{"compound": "wurtzite AlN", "space_group": "P63mc", "system": "Li on Al's site next to S on N's site, charge +1, spin 1, about Cs symmetry, nucleus: N with 4 Al at 1.88 to 1.90 Å, 2.91 Å from the atom with the most spin, mean of 2 alike", "method": "hybrid DFT (HSE06)", "¹⁴N principal hyperfine coupling constant (smallest in magnitude) [MHz]": 0.20, "principal component of A(¹⁴N) with the second-largest magnitude [MHz]": 0.21, "¹⁴N hyperfine A-tensor eigenvalue with the largest absolute value [MHz]": 3.88, "core spin-polarisation contribution to the ¹⁴N Fermi contact term [MHz]": -1.12}